Computed values

Crystal & Symmetry & Method & Result & experimental value \\
\hline
B2 Co3 Tm1 & P6/mmm & DFT-r2SCAN & crystallographic density D$_x$ 9.70 g/cm3; energy above the convex hull of competing phases 7 meV/atom; density of states at the Fermi level 0.34 per eV per atom & - \\
chalcopyrite copper indium sulfide & I$\bar{4}$2d & DFT-r2SCAN & crystallographic density D$_x$ 4.75 g/cm3; energy above the convex hull of competing phases -42 meV/atom; atomization energy per atom 3.69 eV per atom & density 4.71 g/cm³ (chalcopyrite) \\
Sr$_2$Pt & R$\bar{3}$m & r2SCAN+rVV10 & crystallographic density D$_x$ 5.42 g/cm3; energy above the convex hull of competing phases 57 meV/atom; atomization energy per atom 3.95 eV per atom; density of states at the Fermi level 0.32 per eV per atom & - \\
VNiP & Pnma & DFT-r2SCAN & crystallographic density D$_x$ 6.79 g/cm3 & - \\
monoclinic ZrO2 & P21/c & DFT-r2SCAN & crystallographic density D$_x$ 5.78 g/cm3; energy above the convex hull of competing phases -364 meV/atom; atomization energy per atom 7.53 eV per atom & density 5.68 g/cm³ (α, monoclinic, 293 K), cohesive energy 7.562 eV per atom (monoclinic, 0 K) \\
GeClF & P2$_1$/c & r2SCAN+rVV10 & crystallographic density D$_x$ 3.25 g/cm3; energy above the convex hull of competing phases 31 meV/atom; atomization energy per atom 3.65 eV per atom & - \\
Y$_2$ReRu$_3$ & P6$_3$/mmc & DFT-r2SCAN & crystallographic density D$_x$ 10.35 g/cm3; energy above the convex hull of competing phases 7 meV/atom; atomization energy per atom 6.08 eV per atom; density of states at the Fermi level 0.77 per eV per atom & - \\
MgPdSn & P6$_3$mc & DFT-r2SCAN & crystallographic density D$_x$ 7.03 g/cm3; energy above the convex hull of competing phases 90 meV/atom; atomization energy per atom 3.48 eV per atom; density of states at the Fermi level 0.35 per eV per atom & - \\
CaCu$_2$Si$_2$ & I4/mmm & DFT-r2SCAN & crystallographic density D$_x$ 4.62 g/cm3; density of states at the Fermi level 0.29 per eV per atom & - \\
beta-sodium gallate & - & DFT-r2SCAN & crystallographic density D$_x$ 3.95 g/cm3; energy above the convex hull of competing phases -118 meV/atom; atomization energy per atom 4.46 eV per atom & density 3.91 g/cm³ (β-NaFeO2 type) \\
MgIr$_3$B$_4$ & P6$_3$/m & r2SCAN+rVV10 & crystallographic density D$_x$ 12.72 g/cm3; energy above the convex hull of competing phases 14 meV/atom; atomization energy per atom 6.55 eV per atom; density of states at the Fermi level 0.28 per eV per atom & - \\
SrPd$_2$Zn$_2$ & I4/mmm & DFT-PBEsol & crystallographic density D$_x$ 7.37 g/cm3; density of states at the Fermi level 0.32 per eV per atom & - \\
F1 Li2 Ru1 & R3̄m & DFT-r2SCAN & crystallographic density D$_x$ 5.19 g/cm3; energy above the convex hull of competing phases 152 meV/atom; density of states at the Fermi level 0.30 per eV per atom & - \\
MoAl$_{11}$ & P$\bar{3}$1m & DFT-r2SCAN & crystallographic density D$_x$ 3.48 g/cm3; energy above the convex hull of competing phases 68 meV/atom; atomization energy per atom 3.83 eV per atom; density of states at the Fermi level 0.37 per eV per atom & - \\
CaPa$_2$N$_4$ & Pnma & DFT-r2SCAN & crystallographic density D$_x$ 8.85 g/cm3; energy above the convex hull of competing phases 2 meV/atom; atomization energy per atom 6.67 eV per atom & - \\
CaIn4I6 & P4/mnc & r2SCAN+rVV10 & crystallographic density D$_x$ 5.14 g/cm3; energy above the convex hull of competing phases 23 meV/atom; atomization energy per atom 2.82 eV per atom & - \\
Ba$_2$MgH$_6$ & P$\bar{3}$m1 & r2SCAN+rVV10 & crystallographic density D$_x$ 4.05 g/cm3; energy above the convex hull of competing phases -28 meV/atom; atomization energy per atom 2.85 eV per atom & - \\
hydrogen chloride & Cmc2$_1$ & DFT-r2SCAN & crystallographic density D$_x$ 1.51 g/cm3; energy above the convex hull of competing phases -530 meV/atom & density 1.56 g/cm³ (solid, corrected to 0 K) \\
Au3Zn & Cmce & r2SCAN+rVV10 & crystallographic density D$_x$ 16.67 g/cm3; energy above the convex hull of competing phases -20 meV/atom; atomization energy per atom 3.43 eV per atom; density of states at the Fermi level 0.19 per eV per atom & - \\
BeAsH & R3m & DFT-PBE & crystallographic density D$_x$ 2.60 g/cm3; energy above the convex hull of competing phases 222 meV/atom; atomization energy per atom 2.88 eV per atom & - \\
CsCoTiO$_4$ & P2$_1$/m & r2SCAN+rVV10 & crystallographic density D$_x$ 5.01 g/cm3; energy above the convex hull of competing phases 42 meV/atom; atomization energy per atom 5.51 eV per atom & - \\
K$_2$Cd$_2$GeAs & P4mm & DFT-r2SCAN & crystallographic density D$_x$ 4.49 g/cm3; energy above the convex hull of competing phases 56 meV/atom; atomization energy per atom 2.09 eV per atom; density of states at the Fermi level 0.19 per eV per atom & - \\
Li2SrMg2Pt & P-3m1 & DFT-r2SCAN & crystallographic density D$_x$ 3.98 g/cm3; energy above the convex hull of competing phases 30 meV/atom; atomization energy per atom 2.75 eV per atom; density of states at the Fermi level 0.52 per eV per atom & - \\
InSnTe2 & R-3m & DFT-r2SCAN & crystallographic density D$_x$ 6.49 g/cm3; energy above the convex hull of competing phases 62 meV/atom; atomization energy per atom 2.86 eV per atom; density of states at the Fermi level 0.45 per eV per atom & - \\
LaCoBe2 & R-3m & r2SCAN+rVV10 & crystallographic density D$_x$ 5.70 g/cm3; energy above the convex hull of competing phases 178 meV/atom; atomization energy per atom 4.23 eV per atom; density of states at the Fermi level 0.75 per eV per atom & - \\
Cs$_2$MgMnCl$_6$ & Fm$\bar{3}$m & r2SCAN+rVV10 & crystallographic density D$_x$ 3.58 g/cm3; energy above the convex hull of competing phases 13 meV/atom; atomization energy per atom 3.65 eV per atom & - \\
ordered In$_{0.25}$Ga$_{0.75}$Se$_{0.5}$S$_{0.5}$ & P3m1 & rev-vdW-DF2 & crystallographic density D$_x$ 4.59 g/cm3; energy above the convex hull of competing phases 29 meV/atom & - \\
HfZrN & P3m1 & DFT-PBE & crystallographic density D$_x$ 9.77 g/cm3; energy above the convex hull of competing phases 23 meV/atom; atomization energy per atom 7.16 eV per atom; density of states at the Fermi level 1.02 per eV per atom & - \\
KAcO$_2$ & R$\bar{3}$m & DFT-r2SCAN & crystallographic density D$_x$ 6.14 g/cm3; energy above the convex hull of competing phases -88 meV/atom; atomization energy per atom 5.29 eV per atom & - \\
IrZn & C2/m & DFT-r2SCAN & crystallographic density D$_x$ 15.41 g/cm3; energy above the convex hull of competing phases -18 meV/atom; atomization energy per atom 4.54 eV per atom; density of states at the Fermi level 0.26 per eV per atom & - \\
KAsS$_2$ & Cc & DFT-r2SCAN & crystallographic density D$_x$ 2.55 g/cm3; energy above the convex hull of competing phases 33 meV/atom; atomization energy per atom 3.16 eV per atom & - \\
Sr$_2$SnB$_6$S$_{12}$ & R$\bar{3}$ & DFT-r2SCAN & crystallographic density D$_x$ 2.70 g/cm3; energy above the convex hull of competing phases 16 meV/atom; atomization energy per atom 4.67 eV per atom & - \\